Relaxed structures from a DFT study of these cases:
- an O vacancy with added N near the interface of amorphous Al2O3 on β-Ga2O3(-201)
- an O vacancy near the interface of amorphous Al2O3 on β-Ga2O3(-201)

They can include metastable forms and reference structures, such as a clean host or a free molecule. Learned potentials proposed many of the starting structures, and made any amorphous part.

A periodic cell (Al48Ga60NO161, charge +1), relaxed in r2SCAN:
270
Lattice="10.5862 0 0 0.3246 10.5813 0 0 0 25.3893" pbc="T T T"
Al 6.693 2.827 0.014
Ga 5.926 8.652 0.139
Ga 3.64 6.668 0.244
Ga 7.707 0.118 0.337
Ga 9.796 2.39 0.284
Ga 1.647 4.275 0.416
O 3.336 4.873 0.837
O 5.413 6.931 0.802
O 9.451 0.588 1.039
O 7.543 9.078 1.046
O 0.91 2.724 1.053
O 0.389 5.586 1.084
O 4.729 9.985 1.08
O 6.129 4.053 1.233
O 8.365 6.186 1.169
O 6.633 1.452 1.278
O 3.848 1.928 1.252
O 2.567 7.74 1.268
O 10.438 8.581 1.291
O 1.772 10.489 1.289
O 8.731 3.465 1.419
Ga 4.272 3.801 2.137
Ga 6.4 5.923 2.094
Ga 2.006 1.648 2.209
Ga 1.001 7.235 2.245
Ga 8.644 8.059 2.196
Ga 3.152 9.315 2.176
Ga 4.999 0.821 2.461
Ga 9.337 5.003 2.495
Ga 7.245 2.953 2.585
Ga 10.779 10.155 2.579
O 2.699 3.236 3.159
O 4.881 5.341 3.167
O 7.079 7.397 3.176
O 3.254 0.406 3.294
O 9.86 6.771 3.261
O 0.556 1.115 3.435
O 5.467 2.546 3.358
O 7.621 4.698 3.391
O 2.036 6.07 3.424
O 4.252 8.218 3.402
O 1.447 8.881 3.386
O 9.211 9.508 3.417
O 6.415 10.283 3.504
O 8.3 1.794 3.613
O 10.481 3.966 3.561
Ga 3.734 6.542 3.987
Ga 5.941 8.569 4.036
Ga 1.614 4.403 4.077
Ga 7.75 0.132 4.167
Ga 9.982 2.303 4.165
Ga 9.731 6.914 5.147
Ga 3.161 0.543 5.167
Ga 5.349 2.671 5.231
Ga 1.35 8.988 5.238
Ga 7.536 4.804 5.255
O 4.869 0.972 5.709
O 7.058 3.102 5.745
O 9.252 5.232 5.725
O 0.834 7.306 5.728
O 3.043 9.447 5.737
O 2.027 1.747 5.947
O 4.193 3.875 5.94
O 1.468 4.517 5.936
O 3.637 6.637 5.878
O 8.576 8.091 5.937
O 5.832 8.738 5.907
O 7.658 0.284 6
O 9.85 2.419 6.003
O 6.375 5.999 5.952
O 10.762 10.2 5.965
Ga 0.481 1.158 6.99
Ga 8.086 2.05 7.026
Ga 2.654 3.278 6.978
Ga 10.272 4.169 7
Ga 4.825 5.411 6.96
Ga 1.876 6.263 6.966
Ga 7.029 7.519 6.971
Ga 4.07 8.379 6.957
Ga 9.212 9.614 6.989
Ga 6.231 10.505 6.986
O 9.299 0.797 8.004
O 6.521 1.47 7.999
O 0.903 2.922 7.995
O 8.709 3.598 8.008
O 3.087 5.045 7.988
O 0.33 5.687 8.001
O 5.258 7.148 7.982
O 2.504 7.804 7.958
O 7.441 9.25 7.992
O 4.691 9.916 7.977
O 1.526 0.083 8.203
O 3.708 2.208 8.193
O 5.879 4.338 8.202
O 8.071 6.442 8.204
O 10.254 8.542 8.206
Ga 3.219 0.53 8.765
Ga 5.383 2.668 8.794
Ga 7.559 4.784 8.81
Ga 9.76 6.871 8.797
Ga 1.362 8.984 8.774
Ga 9.197 0.915 9.867
Ga 0.791 3.049 9.861
Ga 2.981 5.156 9.863
Ga 5.173 7.258 9.853
Ga 7.349 9.366 9.861
O 0.312 1.358 10.402
O 2.497 3.469 10.4
O 4.677 5.586 10.431
O 6.868 7.684 10.42
O 9.044 9.808 10.411
O 3.122 0.645 10.621
O 8.037 2.12 10.623
O 10.214 4.246 10.62
O 4.003 8.447 10.606
O 1.255 9.097 10.63
O 6.186 10.578 10.602
O 5.294 2.778 10.653
O 7.471 4.899 10.672
O 1.825 6.345 10.651
O 9.666 6.994 10.658
Ga 1.357 0.281 11.628
Ga 6.485 1.531 11.639
Ga 4.644 9.985 11.616
Ga 3.537 2.412 11.664
Ga 8.671 3.66 11.652
Ga 5.702 4.532 11.711
Ga 0.263 5.766 11.677
Ga 7.895 6.631 11.715
Ga 2.46 7.873 11.652
Ga 10.089 8.737 11.665
O 1.993 1.806 12.637
O 10.712 10.286 12.626
O 4.742 1.17 12.708
O 6.937 3.297 12.731
O 4.135 3.954 12.668
O 6.33 6.066 12.706
O 8.534 8.174 12.662
O 2.885 9.61 12.656
O 7.524 0.449 12.829
O 9.719 2.584 12.826
O 1.305 4.678 12.842
O 9.125 5.409 12.772
O 0.695 7.531 12.772
O 5.684 8.908 12.822
O 3.469 6.843 12.938
Ga 9.223 0.903 13.338
Ga 0.829 3.001 13.383
Ga 2.971 5.15 13.45
Ga 7.368 9.352 13.398
Ga 5.165 7.268 13.464
Al 2.818 9.718 14.424
Al 4.691 1.201 14.512
Al 6.902 3.373 14.527
Al 9.161 5.474 14.598
Al 0.589 7.622 14.585
O 4.473 10.142 14.939
O 6.32 1.751 15.001
O 1.318 0.22 15.142
O 8.561 3.851 15.089
O 0.214 5.956 15.109
O 2.198 8.214 15.139
O 9.107 0.974 15.177
O 0.76 2.891 15.21
O 5.688 4.525 15.209
O 7.282 9.478 15.241
O 2.896 5.028 15.259
O 8.039 6.662 15.314
O 5.353 7.362 15.309
O 3.549 2.297 15.352
O 10.016 8.733 15.381
Al 6.459 6.064 15.925
Al 1.884 1.692 15.995
Al 7.334 0.642 16.09
Al 4.093 3.885 16.086
Al 9.676 2.7 16.201
Al 5.59 9.039 16.155
Al 10.524 10.33 16.156
Al 1.393 5.142 16.436
Al 8.492 8.274 16.408
Al 2.383 8.287 16.937
O 5.683 0.109 17.062
O 0.142 1.344 17.114
O 8.014 2.195 17.102
O 10.52 4.15 17.171
O 8.765 10.165 17.203
O 1.545 6.766 17.332
O 6.779 8.051 17.324
O 3.985 9.028 17.258
O 2.704 4.181 17.442
O 6.966 5.223 17.394
O 1.071 9.414 17.449
O 2.64 1.016 17.538
O 5.144 3.48 17.65
O 9.34 7.171 17.696
Al 4.128 0.123 17.909
Al 7.014 3.381 18.079
Al 1.115 0.389 18.265
Al 8.245 5.92 18.36
Al 3.881 4.095 18.713
Al 0.362 7.405 18.652
Al 7.852 0.556 18.764
Al 10.269 4.077 18.9
O 8.512 4.232 18.985
Al 6.672 8.263 19.094
O 6.664 1.911 19.194
O 10.751 5.724 19.531
O 4.409 0.409 19.665
O 4.29 5.506 19.696
O 7.509 6.785 19.726
O 2.164 7.837 19.657
O 4.974 8.307 19.722
O 7.599 9.632 19.66
O 9.223 0.673 19.826
O 0.558 2.85 19.82
O 1.24 0.119 19.936
O 10.346 8.546 19.912
O 3.586 2.931 20.016
Al 3.685 7.122 20.122
Al 5.256 2.009 20.291
Al 10.622 1.241 20.838
Al 2.016 3.057 20.801
Al 1.281 9.054 20.839
Al 9.099 9.604 20.809
Al 4.447 9.681 20.797
O 5.917 3.641 21.111
Al 0.408 5.835 21.262
Al 5.112 5.238 21.386
Al 8.035 6.491 21.39
O 1.727 4.655 21.653
O 9.316 5.243 21.829
O 4.164 6.806 21.823
O 2.953 9.394 21.779
O 1.671 1.801 21.928
O 8.65 8.046 21.917
O 10.63 10.228 21.887
O 5.337 1.391 22.007
O 0.936 7.328 22.006
O 9.642 2.223 22.142
O 5.589 9.268 22.085
O 7.837 0.018 22.221
O 6.494 6.163 22.152
Al 6.199 0.021 22.734
Al 5.554 2.999 22.796
Al 9.138 3.732 22.848
O 4.334 4.368 22.816
Al 5.514 7.609 22.842
Al 9.286 0.675 23.116
Al 2.682 4.758 23.176
O 7.495 3.213 23.575
Al 3.1 9.408 23.565
Al 1.75 1.718 23.658
Al 0.984 7.385 23.736
Al 8.619 8.305 23.66
O 6.921 7.963 24.013
O 3.061 0.526 24.11
O 2.061 3.409 24.142
O 2.197 6.136 24.214
O 9.866 7.099 24.247
O 4.279 8.166 24.202
O 0.229 1.036 24.298
O 1.503 8.978 24.255
N 8.17 1.981 24.436
O 9.842 4.248 24.401
O 9.325 9.803 24.362
O 5.249 2.438 24.466
O 6.258 10.523 24.514
Al 4.46 0.943 25.183
Al 9.582 5.736 25.322
Al 0.418 10.015 25.367

A periodic cell (Al48Ga60NO161, charge +3), relaxed in r2SCAN:
270
Lattice="10.5862 0 0 0.3246 10.5813 0 0 0 25.3893" pbc="T T T"
Al 0.464 9.888 0.029
Ga 3.658 6.65 0.21
Ga 5.965 8.531 0.242
Ga 10.024 2.3 0.323
Ga 1.717 4.287 0.429
Ga 7.831 0.158 0.845
O 5.466 6.835 0.77
O 8.432 3.039 0.926
O 3.391 4.866 0.861
O 7.623 9.022 1.04
O 4.83 9.935 0.984
O 9.609 0.524 1.128
O 1.004 2.74 1.13
O 0.411 5.542 1.097
O 6.094 3.984 1.195
O 8.404 5.995 1.19
O 3.826 1.914 1.296
O 2.623 7.713 1.283
O 10.489 8.519 1.335
O 1.849 10.444 1.321
O 6.529 1.313 1.502
Ga 6.436 5.838 2.088
Ga 4.29 3.792 2.188
Ga 3.18 9.259 2.243
Ga 2.067 1.629 2.286
Ga 1.068 7.206 2.261
Ga 8.706 8.059 2.281
Ga 7.195 2.86 2.538
Ga 5.046 0.806 2.603
Ga 9.388 5.131 2.623
Ga 10.88 10.127 2.652
O 2.733 3.218 3.211
O 4.936 5.318 3.189
O 7.128 7.334 3.151
O 3.313 0.348 3.316
O 7.687 4.58 3.323
O 9.897 6.814 3.32
O 5.444 2.561 3.416
O 2.07 6.029 3.418
O 4.324 8.161 3.382
O 1.507 8.845 3.428
O 9.237 9.545 3.397
O 0.616 1.109 3.477
O 8.347 1.759 3.548
O 10.489 3.912 3.456
O 6.47 10.19 3.551
Ga 3.767 6.504 4.015
Ga 1.618 4.376 4.095
Ga 5.996 8.485 4.094
Ga 7.776 0.129 4.231
Ga 9.997 2.279 4.189
Ga 3.188 0.521 5.227
Ga 7.542 4.768 5.24
Ga 9.748 6.912 5.249
Ga 5.354 2.668 5.296
Ga 1.378 8.97 5.303
O 4.909 0.942 5.702
O 7.091 3.066 5.721
O 9.276 5.189 5.654
O 0.872 7.276 5.73
O 3.086 9.41 5.731
O 1.456 4.492 5.932
O 6.394 5.984 5.92
O 3.654 6.616 5.886
O 8.574 8.107 5.934
O 5.85 8.703 5.935
O 7.681 0.287 6.034
O 2.042 1.733 5.953
O 9.863 2.408 6.004
O 4.189 3.874 5.954
O 10.769 10.191 5.962
Ga 0.494 1.147 7.016
Ga 2.656 3.268 7.007
Ga 10.28 4.152 7.012
Ga 4.84 5.399 6.977
Ga 1.893 6.245 6.997
Ga 7.037 7.503 7.002
Ga 4.09 8.36 6.99
Ga 9.224 9.615 7.036
Ga 6.246 10.495 7.029
Ga 8.095 2.045 7.061
O 9.317 0.792 8.018
O 6.524 1.473 8.004
O 0.909 2.909 8.001
O 8.714 3.602 7.997
O 3.085 5.03 7.998
O 0.32 5.684 7.979
O 5.275 7.122 7.991
O 2.515 7.795 7.96
O 7.455 9.242 8.009
O 4.698 9.907 7.983
O 1.548 0.057 8.191
O 3.726 2.186 8.184
O 5.899 4.318 8.185
O 8.097 6.419 8.181
O 10.279 8.517 8.195
Ga 3.228 0.519 8.79
Ga 5.385 2.665 8.819
Ga 7.565 4.777 8.827
Ga 9.77 6.86 8.823
Ga 1.376 8.97 8.8
Ga 9.2 0.911 9.894
Ga 0.79 3.045 9.88
Ga 2.978 5.152 9.885
Ga 5.173 7.25 9.876
Ga 7.349 9.362 9.89
O 0.322 1.348 10.397
O 2.502 3.457 10.394
O 4.681 5.572 10.424
O 6.876 7.67 10.413
O 9.053 9.796 10.404
O 5.855 0 10.598
O 3.119 0.644 10.632
O 8.031 2.123 10.616
O 10.207 4.25 10.611
O 1.815 6.35 10.64
O 3.998 8.449 10.599
O 1.253 9.096 10.639
O 5.291 2.778 10.663
O 7.468 4.899 10.676
O 9.662 6.993 10.667
Ga 1.355 0.282 11.645
Ga 6.481 1.532 11.646
Ga 4.64 9.986 11.625
Ga 3.531 2.412 11.679
Ga 8.665 3.662 11.658
Ga 5.696 4.53 11.725
Ga 0.257 5.768 11.685
Ga 7.889 6.628 11.731
Ga 2.454 7.873 11.658
Ga 10.086 8.737 11.68
O 1.986 1.81 12.645
O 10.705 10.289 12.63
O 4.737 1.169 12.71
O 6.932 3.295 12.731
O 4.127 3.957 12.67
O 6.321 6.066 12.713
O 8.527 8.174 12.665
O 2.882 9.609 12.659
O 7.521 0.446 12.822
O 9.714 2.582 12.82
O 1.302 4.679 12.833
O 9.118 5.407 12.774
O 0.688 7.53 12.772
O 5.681 8.909 12.819
O 3.464 6.842 12.928
Ga 9.216 0.906 13.343
Ga 0.819 3.008 13.385
Ga 7.363 9.353 13.404
Ga 2.964 5.153 13.452
Ga 5.154 7.274 13.464
Al 2.804 9.725 14.427
Al 4.68 1.206 14.512
Al 6.891 3.371 14.528
Al 9.145 5.478 14.601
Al 0.573 7.629 14.585
O 4.46 10.148 14.945
O 6.31 1.751 15
O 1.3 0.231 15.135
O 8.544 3.856 15.09
O 0.198 5.963 15.109
O 2.182 8.22 15.138
O 9.087 0.978 15.179
O 0.744 2.912 15.211
O 5.669 4.514 15.214
O 7.271 9.48 15.245
O 3.538 2.306 15.345
O 2.883 5.042 15.257
O 8.02 6.665 15.316
O 5.337 7.367 15.309
O 9.997 8.739 15.382
Al 6.435 6.059 15.906
Al 1.869 1.709 15.975
Al 7.324 0.649 16.085
Al 4.069 3.892 16.085
Al 10.508 10.339 16.149
Al 9.659 2.713 16.206
Al 5.577 9.042 16.151
Al 1.367 5.15 16.425
Al 8.471 8.28 16.4
Al 2.364 8.293 16.933
O 5.674 0.118 17.063
O 0.118 1.357 17.113
O 8.002 2.212 17.11
O 10.495 4.162 17.176
O 8.745 10.179 17.215
O 1.524 6.773 17.339
O 6.761 8.068 17.331
O 3.966 9.036 17.261
O 2.664 4.194 17.43
O 6.923 5.242 17.392
O 1.052 9.424 17.44
O 2.623 1.036 17.513
O 5.103 3.502 17.695
O 9.312 7.182 17.704
Al 4.106 0.143 17.87
Al 6.998 3.419 18.075
Al 1.109 0.4 18.232
Al 8.189 5.956 18.356
Al 0.335 7.409 18.639
Al 7.83 0.589 18.744
Al 3.827 4.185 18.704
Al 10.225 4.115 18.898
O 8.476 4.277 18.988
Al 6.635 8.297 19.087
O 6.659 1.944 19.176
O 4.358 0.487 19.631
O 10.741 5.741 19.553
O 2.13 7.918 19.629
O 4.208 5.609 19.672
O 7.46 6.813 19.736
O 4.947 8.384 19.741
O 7.55 9.666 19.683
O 1.214 0.176 19.912
O 9.172 0.676 19.86
O 0.455 2.889 19.884
O 10.323 8.561 19.897
O 3.517 3.011 20.005
Al 5.187 2.135 20.14
Al 3.635 7.212 20.102
Al 10.573 1.266 20.823
Al 1.957 3.083 20.798
Al 1.261 9.099 20.797
Al 9.081 9.574 20.759
Al 4.362 9.766 20.754
O 5.906 3.854 20.922
Al 5.078 5.387 21.34
Al 0.366 5.814 21.287
Al 8.007 6.491 21.39
O 1.711 4.654 21.689
O 5.428 1.609 21.839
O 4.124 6.906 21.81
O 2.905 9.437 21.766
O 1.596 1.828 21.937
O 9.268 5.22 21.854
O 8.665 8.02 21.926
O 10.692 10.217 21.861
O 0.92 7.303 22.015
O 5.481 9.449 22.114
O 6.452 6.306 22.181
O 8.223 10.493 22.227
O 9.479 2.148 22.299
Al 6.242 0.191 22.422
Al 5.733 3.214 22.607
O 4.388 4.413 22.82
Al 5.489 7.736 22.819
Al 8.971 3.728 22.88
Al 9.38 0.485 23.094
Al 2.71 4.746 23.167
Al 3.103 9.384 23.538
Al 1.754 1.732 23.648
O 7.26 3.613 23.551
Al 0.968 7.353 23.735
Al 8.645 8.338 23.658
O 6.884 8.262 24.005
O 3.05 0.513 24.122
N 6.084 0.816 24.248
O 2.136 3.388 24.172
O 2.199 6.101 24.24
O 4.279 8.154 24.207
O 9.843 7.028 24.263
O 1.547 8.928 24.278
O 9.531 9.712 24.344
O 0.208 1.095 24.357
O 5.384 2.152 24.38
O 9.835 4.104 24.424
O 7.433 1.151 24.622
Al 4.317 0.875 25.341
Al 6.935 3.01 25.263
Al 9.618 5.637 25.312

A periodic cell (Al48Ga60NO161, charge +3), relaxed in r2SCAN:
270
Lattice="10.5862 0 0 0.3246 10.5813 0 0 0 25.3893" pbc="T T T"
Ga 5.96 8.665 0.137
Al 0.52 9.887 0.062
Ga 3.69 6.693 0.218
N 7.553 2.009 0.319
Ga 10.133 2.213 0.315
Ga 8.215 10.574 0.337
Ga 1.741 4.33 0.401
O 3.427 4.887 0.843
O 5.471 6.935 0.796
O 8.492 2.841 1.036
O 7.629 9.001 1.027
O 9.629 0.467 1.075
O 1.067 2.757 1.12
O 0.436 5.566 1.089
O 4.786 9.977 1.094
O 8.406 5.929 1.208
O 3.933 1.913 1.294
O 6.129 4.092 1.282
O 2.62 7.736 1.272
O 10.495 8.526 1.325
O 1.862 10.464 1.316
O 6.813 1.347 1.435
Ga 6.417 5.956 2.117
Ga 4.282 3.832 2.209
Ga 3.213 9.286 2.198
Ga 2.097 1.639 2.285
Ga 1.077 7.239 2.261
Ga 8.709 8.151 2.306
Ga 4.954 0.778 2.531
Ga 10.871 10.169 2.647
Ga 7.18 2.949 2.667
Ga 9.389 5.2 2.681
O 2.747 3.241 3.209
O 4.934 5.355 3.215
O 7.147 7.396 3.184
O 3.265 0.389 3.347
O 9.9 6.873 3.331
O 0.606 1.157 3.449
O 5.462 2.53 3.39
O 10.502 3.949 3.444
O 7.696 4.637 3.383
O 2.079 6.059 3.418
O 4.318 8.201 3.403
O 1.5 8.879 3.416
O 9.26 9.579 3.442
O 6.47 10.274 3.482
O 8.351 1.832 3.605
Ga 3.766 6.548 4.037
Ga 1.63 4.406 4.094
Ga 5.991 8.566 4.078
Ga 7.776 0.185 4.2
Ga 10.018 2.32 4.204
Ga 3.178 0.543 5.245
Ga 5.348 2.675 5.294
Ga 7.551 4.801 5.298
Ga 9.758 6.948 5.265
Ga 1.377 8.999 5.285
O 4.905 0.956 5.701
O 7.078 3.091 5.724
O 9.294 5.218 5.659
O 0.884 7.304 5.733
O 3.081 9.43 5.744
O 4.191 3.894 5.943
O 1.463 4.515 5.931
O 6.391 6.016 5.938
O 3.655 6.643 5.902
O 8.576 8.13 5.945
O 5.858 8.747 5.923
O 7.677 0.31 6.017
O 2.034 1.762 5.958
O 9.871 2.439 6.016
O 10.776 10.22 5.964
Ga 0.495 1.17 7.026
Ga 2.658 3.291 7.01
Ga 10.287 4.175 7.024
Ga 4.84 5.421 6.984
Ga 1.896 6.272 7.006
Ga 7.036 7.536 7.006
Ga 4.086 8.386 7
Ga 9.226 9.642 7.027
Ga 6.25 10.515 7.026
Ga 8.095 2.062 7.058
O 9.315 0.813 8.017
O 6.526 1.493 8
O 0.913 2.933 8.01
O 8.707 3.629 7.986
O 3.09 5.046 7.999
O 0.325 5.709 7.982
O 5.277 7.152 7.993
O 2.519 7.814 7.976
O 7.457 9.267 8.009
O 4.701 9.931 7.984
O 1.552 0.078 8.196
O 3.73 2.204 8.18
O 5.899 4.338 8.186
O 8.099 6.439 8.18
O 10.28 8.541 8.192
Ga 3.232 0.539 8.795
Ga 5.389 2.683 8.82
Ga 7.565 4.8 8.832
Ga 9.77 6.885 8.824
Ga 1.375 8.992 8.802
Ga 9.204 0.921 9.897
Ga 0.798 3.053 9.89
Ga 2.984 5.161 9.89
Ga 5.177 7.265 9.88
Ga 7.354 9.375 9.892
O 0.327 1.354 10.398
O 2.511 3.465 10.395
O 4.689 5.583 10.421
O 6.883 7.68 10.41
O 9.059 9.806 10.404
O 5.859 0.011 10.598
O 3.123 0.655 10.635
O 8.036 2.133 10.615
O 10.211 4.258 10.613
O 1.819 6.357 10.642
O 4.001 8.46 10.602
O 1.255 9.105 10.643
O 5.295 2.788 10.663
O 7.472 4.908 10.678
O 9.667 7.002 10.668
Ga 6.486 1.54 11.648
Ga 4.644 9.996 11.628
Ga 1.358 0.288 11.651
Ga 3.536 2.419 11.685
Ga 8.671 3.669 11.661
Ga 5.701 4.537 11.727
Ga 0.262 5.774 11.688
Ga 7.894 6.636 11.731
Ga 2.458 7.88 11.66
Ga 10.091 8.743 11.684
O 1.989 1.817 12.646
O 10.71 10.294 12.633
O 4.742 1.173 12.711
O 6.936 3.297 12.731
O 4.131 3.965 12.669
O 6.326 6.074 12.707
O 8.532 8.181 12.665
O 2.885 9.614 12.663
O 7.528 0.451 12.821
O 9.722 2.586 12.821
O 1.309 4.682 12.835
O 9.122 5.409 12.772
O 0.692 7.531 12.774
O 5.688 8.913 12.815
O 3.469 6.846 12.926
Ga 9.221 0.911 13.347
Ga 0.825 3.013 13.394
Ga 7.368 9.359 13.403
Ga 2.97 5.159 13.459
Ga 5.159 7.279 13.46
Al 2.808 9.718 14.433
Al 4.686 1.197 14.514
Al 6.893 3.365 14.529
Al 9.148 5.468 14.6
Al 0.578 7.618 14.588
O 4.467 10.139 14.945
O 6.315 1.743 15.002
O 1.308 0.228 15.14
O 8.549 3.845 15.086
O 0.201 5.95 15.107
O 2.188 8.21 15.138
O 9.097 0.975 15.184
O 0.752 2.912 15.221
O 5.67 4.512 15.199
O 7.278 9.476 15.243
O 3.541 2.299 15.337
O 2.889 5.038 15.264
O 8.022 6.657 15.306
O 5.338 7.361 15.303
O 10.002 8.732 15.377
Al 6.436 6.053 15.902
Al 1.882 1.706 15.983
Al 7.328 0.641 16.093
Al 4.077 3.881 16.079
Al 5.58 9.032 16.149
Al 9.656 2.699 16.207
Al 10.514 10.328 16.15
Al 1.367 5.122 16.426
Al 8.475 8.267 16.39
Al 2.374 8.267 16.933
O 5.682 0.099 17.069
O 0.129 1.343 17.12
O 8 2.198 17.109
O 10.478 4.151 17.179
O 8.753 10.168 17.218
O 1.528 6.748 17.335
O 6.766 8.047 17.315
O 3.974 9.018 17.263
O 2.654 4.144 17.425
O 6.931 5.216 17.375
O 1.062 9.402 17.433
O 2.644 1.016 17.517
O 5.106 3.479 17.662
O 9.318 7.163 17.682
Al 4.122 0.118 17.893
Al 6.98 3.384 18.075
Al 1.132 0.374 18.219
Al 8.206 5.923 18.331
Al 0.331 7.387 18.627
Al 3.824 4.097 18.703
Al 7.816 0.552 18.757
Al 10.205 4.087 18.898
O 8.457 4.245 18.995
Al 6.645 8.257 19.073
O 6.642 1.9 19.178
O 10.704 5.723 19.545
O 2.138 7.876 19.623
O 4.379 0.426 19.658
O 4.203 5.541 19.656
O 7.484 6.785 19.704
O 4.963 8.325 19.73
O 7.561 9.621 19.674
O 1.203 0.146 19.9
O 9.146 0.654 19.896
O 0.439 2.857 19.871
O 10.33 8.543 19.887
O 3.5 2.926 20.001
Al 3.644 7.158 20.087
Al 5.218 2.029 20.234
Al 10.585 1.238 20.787
Al 1.944 3.063 20.784
Al 1.279 9.064 20.779
Al 9.066 9.541 20.758
Al 4.433 9.698 20.784
O 5.819 3.699 20.96
Al 5.054 5.296 21.31
Al 0.34 5.803 21.277
Al 7.998 6.455 21.357
O 1.672 4.639 21.656
O 4.106 6.857 21.797
O 2.926 9.418 21.757
O 1.564 1.808 21.923
O 9.257 5.207 21.872
O 8.664 7.994 21.894
O 10.685 10.177 21.854
O 5.42 1.445 21.97
O 0.911 7.287 22.009
O 6.433 6.221 22.092
O 5.529 9.328 22.13
O 9.44 2.153 22.346
O 8.187 10.489 22.325
Al 6.201 0.055 22.739
Al 5.562 3.101 22.672
O 4.307 4.426 22.755
Al 5.489 7.629 22.804
Al 8.901 3.73 22.912
Al 9.415 0.483 23.037
Al 2.66 4.765 23.134
O 7.164 3.7 23.491
Al 3.115 9.393 23.531
Al 1.792 1.726 23.628
Al 8.617 8.264 23.626
Al 0.975 7.346 23.727
O 6.911 7.999 23.995
O 3.07 0.515 24.105
O 2.068 3.41 24.14
O 2.18 6.097 24.244
O 4.277 8.146 24.212
O 0.244 1.044 24.324
O 9.852 7.035 24.267
O 1.527 8.939 24.254
O 5.095 2.518 24.39
O 9.415 9.753 24.372
O 6.01 0.034 24.546
O 9.746 4.069 24.489
Al 6.429 3.38 25.08
Al 4.487 0.982 25.165
Al 9.624 5.641 25.332
